Computed values

At the GW (G0W0@LDA) level, B1 calcium selenide shows a calculated band gap of 3.30 eV. In the lab, it shows a band gap of 3.85 eV (NaCl type, single crystal, 2 K, indirect, X conduction band to Γ valence band).
At the r²SCAN level, TiZrN₂ in #187 (at the lattice parameters of HfZrN₂) (remark: doubtful) shows a mean Fermi velocity of 3.745 10⁵ m/s.